Compound; Space group; Functional; ΔE_f [eV atom⁻¹]
Zn6SSe5; Cm; PET-OMAD-S (machine-learned potential); -0.70